SrCaNb2O6 in I-42m, (100) surface, 8.4 Å film | HSE12s | work function φ: 2.63 eV
cubic InP in F$\bar{4}$3m, no. 216, Re$_{\mathrm{In}}$, 1 in 16 | revTPSS (remark: doubtful: it includes the strain energy of another functional's geometry) | substitution energy: 2.57 eV
Pb$_{4}$AsI$_{5}$ in P$\bar{1}$, no. 2, Pb$_{\mathrm{I}}^{0}$ (site 1 of 3), 30-atom cell | DFT-LDA (remark: doubtful) | total magnetization of the cell: 0.495 Bohr magnetons | maximum local spin moment: 0.278 Bohr magnetons
Sc6MoAs2 in P-62m | HLE17 | electronic DOS in a window of about ±0.4 eV centered on the Fermi energy: 0.971 states/eV per atom